α-V2O5
functional: vdW-DF3-opt2
lattice constant a: 3.544 Å
lattice constant b: 11.631 Å
lattice constant c: 4.280 Å
measured: a = 11.51, c = 4.37 Å (single crystal, on the paper's own axes)

perovskite CuKF3 (I4/mcm, No. 140)
functional: SCAN
remark: in its own antiferromagnetic order
net magnetic moment: 0.0 μB/atom

Ru4CeP12 (Im-3, No. 204)
functional: r2SCAN0
theoretical least direct gap: 0.87 eV
measured: optical gap 0.2 eV (filled skutterudite, optical)

rock salt InTe
functional: vdW-DF-cx
remark: without LO-TO splitting
highest zone-center phonon frequency: 92 cm-1